With HSE06 hybrid DFT, we obtain for RbKCu2C4 [Pmmm, No. 47] (2/2 superlattice) a computed band gap of 3.24 eV.

Calculations on Li2Au2SeS [Amm2] (1 + 1 superlattice) with HSE06 hybrid DFT yield a computed band gap of 1.80 eV.